compound, space group, case, functional, remark, result
Hf₃ZrO₈, "P1, no. 1", "oxygen vacancy diffusion, ion charge: -2, path: the easiest", r2SCAN on a learned potential's paths, -, migration barrier 0.65 eV
SiC, -, "diffusion of interstitial argon, 4H, neutral", RPA+ on HSE06's orbitals, "At the highest saddle the closed shell isn't the lowest electronic state; r2SCAN's value in the smaller cell, where this and the later corrections are taken, differs from the larger cell's by 0.28 eV; this method missed its lab check", migration barrier (within the (0 0 1) plane) 1.99 eV
BAs, -, "diffusion of interstitial titanium, zinc-blende, neutral, unpaired electrons: 2", HSE, this method missed its lab check, migration barrier (in all three dimensions) 2.97 eV
HfO2, -, "As migration by the interstitial mechanism, monoclinic, charge +3", r²SCAN, this method missed its lab check, migration barrier (along [1 0 1]) 3.31 eV
NiSi, "Pnma, no. 62", "diffusion of interstitial oxygen, orthorhombic", r²SCAN, -, migration barrier (along [0 1 0]) 0.50 eV; upper bound on the migration barrier (in all three dimensions) 0.94 eV
AlN, "P6₃mc, no. 186", "diffusion of interstitial sulfur, wurtzite, -2 charge state", HSE, "r2SCAN's barrier changed by +0.35 eV from the smaller supercell to the larger, so it may not be converged in the cell's size", migration barrier (within the (0 0 1) plane) 1.03 eV
ZnTe, "F-43m, no. 216", "diffusion of interstitial palladium, zinc-blende, neutral", r²SCAN, -, migration barrier (in all three dimensions) 0.25 eV
RbI, -, "iodine vacancy diffusion, rock-salt, +1 charge state", CCSD(T) embedded in RPA+, -, "migration barrier (one hop, over the shortest distance, 5.23 Å) 0.66 eV"
GaP, -, "diffusion of interstitial manganese, zinc-blende, neutral, unpaired electrons: 3", r²SCAN, -, migration barrier (in all three dimensions) 0.60 eV
ZrO₂, -, "diffusion of interstitial tin, monoclinic, +4 charge state", HSE, this method missed its lab check, migration barrier (along [1 0 1]) 2.06 eV
Y₂O₃, "Ia-3, no. 206", "diffusion of interstitial arsenic, bixbyite, +3 charge state", HSE, -, migration barrier (in all three dimensions) 2.05 eV
SiGe, -, "diffusion of interstitial zinc, ordered zinc-blende, neutral", r²SCAN, -, migration barrier (in all three dimensions) 1.04 eV
TiO₂, "P4₂/mnm, no. 136", "diffusion of interstitial silver, rutile, +2 charge state, unpaired electrons: 1", r²SCAN, The test that the top is a first-order saddle didn't settle, migration barrier (along [0 0 1]) 0.44 eV; upper bound on the migration barrier (in all three dimensions) 0.78 eV
In2O3, Ia-3, "Fe migration by the interstitial mechanism, bixbyite, charge +3, unpaired electrons: 5", r²SCAN, -, migration barrier (in all three dimensions) 1.07 eV
BN, -, "diffusion of interstitial molybdenum, zinc-blende, +2 charge state", RPA+ on HSE06's orbitals, this method missed its lab check, migration barrier (in all three dimensions) 1.73 eV
HfSiO₄, -, "diffusion of interstitial hydrogen, zircon-type, -1 charge state", RPA+ on HSE06's orbitals, this method missed its lab check, migration barrier (in all three dimensions) 0.37 eV